Calculated properties

| Crystal | System | Theory | Remark | Al–N distance (attacked atom to leaving atom) [Å] | Interatomic distance from the attacked Al center to the Br of the reacting molecule [Å] | Br(molecule)–H(transferred) distance [Å] | Interatomic distance between the departing N and the migrating H [Å] |
|---|---|---|---|---|---|---|---|
| amorphous phase of AlN | reaction Al-N + HBr → Al-Br + H-N of one molecule with one Al-N bond, in the reaction product formed at one typical 1.87 Å bond, where the attacked Al had 4 N ligands and the departing N bound 3 Al at 110° and 114° to that bond | r2SCAN+rVV10 | a learned potential made the glass; other bonds change too; the molecule falls apart with no barrier; the attacked bond doesn't fully break | 1.96 | 2.61 | 2.46 | 1.03 |